Simulation summary

optB88-vdW run on TaSi [#194], under 4.5 GPa pressure finished: softest optical mode frequency at q = 0 (negative if unstable) = 68.01 cm-1
PET-OMAD-S (machine-learned potential) run on Ga3Al3N5As [Cm] finished: softest optical mode frequency at q = 0 (negative if unstable) = 97.76 cm-1
DFT (PBE) run on Ru₂AsSi [#225] finished: softest optical mode frequency at q = 0 (negative if unstable) = 155.0 cm-1
PET-OMat-S (machine-learned potential) run on Mg₂Re₂O₇ [#227] finished: softest optical mode frequency at q = 0 (negative if unstable) = -242.0 cm-1
PET-MAD-S 1.6 (machine-learned potential) run on GeBi₂Se₂Te₂ [#119] finished: softest optical mode frequency at q = 0 (negative if unstable) = -127.2 cm-1
SevenNet-l3i5 (machine-learned potential) run on Sr₂SeSO₆ [#6] finished: softest optical mode frequency at q = 0 (negative if unstable) = 45.79 cm-1
PET-OMat-S (machine-learned potential) run on Cu₂InSb [#123] finished: softest optical mode frequency at q = 0 (negative if unstable) = -58.49 cm-1
SevenNet-0 (machine-learned potential) run on BaAu2PAs [I4mm] finished: softest optical mode frequency at q = 0 (negative if unstable) = -27.53 cm-1